Calculated properties

Ca5LaN4 [C2/m], (100) surface, 15.2 Å film
functional: r2SCAN
surface energy: 0.61 J/m²

orthorhombic MgY₃Ir₃Zn₂ (010) surface [Amm2, No. 38], 6.1 Å film
functional: SG4
density of states within about 0.2 eV of the Fermi level: 0.548 states/eV per atom